DFT results

Zr5VRu4 intermetallic in P4/mmm, (110) surface plane, d_slab = 9.1 Å / MACE-MPA-0 (machine-learned potential) / specific surface energy: 1.81 J/m2
K5H4F in Immm, (100) surface plane, d_slab = 3.9 Å / DFT (PBEsol) / specific surface energy: 0.30 J/m2